Computed values

DFT (r2SCAN) gives FePt4CuGa2 [P4/mmm] an imaginary dielectric function ε_2 (interband only) at 3 eV of 13 and an imaginary dielectric function ε_2 (interband only) at 5 eV of 7.1.

DFT (r2SCAN) predicts that copper(I) hexafluoroarsenate [P-31c] has a hull distance of 96 meV atom⁻¹, an energy of cohesion of 3.52 eV per atom and a crystallographic density D_x of 4.15 g/cc.

r2SCAN+rVV10 gives NiCa6Sb2 [P-62m] a n(Ni 3d) per atom summed over filled states of 9.1, a VBM-referenced center of mass of the occupied Ni 3d partial DOS of -1.35 eV, a n(Sb 5s) per atom summed over filled states of 1.8, a VBM-referenced center of mass of the occupied Sb 5s partial DOS of -9.42 eV, a n(Sb 5p) per atom summed over filled states of 5.0 and a VBM-referenced center of mass of the occupied Sb 5p partial DOS of -2.57 eV.

DFT (r2SCAN) predicts that GaCuZr4 [P4/mcc] has a heat of formation of -0.30 eV per atom.

DFT (r2SCAN) gives Hf4Mn [I4/m] an elastic stiffness C16 of 31.3 GPa.

DFT (r2SCAN) predicts that U2Co3Al [P63/mmc] has a maximum spin moment within an atomic sphere of 1.21 μ_B.

DFT (r2SCAN) predicts that Sr2AuZn [P21/m] has a density of states at the Fermi level of 0.63 per eV per atom.

r2SCAN+U gives InNi2BiO6 [R3] a Ni–O nearest-neighbor distance of 2.04 Å, a Bi–O nearest-neighbor distance of 2.10 Å and an In–O nearest-neighbor distance of 2.11 Å.